Simulation summary

| Formula | Space group | Case | Functional | Remark | Net spin on all the C atoms [electrons] | Net spin on all the N atoms [electrons] | Net spin on all the S atoms [electrons] | Net spin on all the Si atoms [electrons] |
|---|---|---|---|---|---|---|---|---|
| 4H-silicon carbide | P63mc | nitrogen-for-carbon substitution next to a sulfur-for-carbon substitution, 4H, charge state 0, S = 1/2, hexagonal and quasi-cubic C sites, approximately Cs symmetry | PBEsol on HSE06 geometries | probably depends on the cell's size | 0.32 | 0.00 | 0.02 | 0.66 |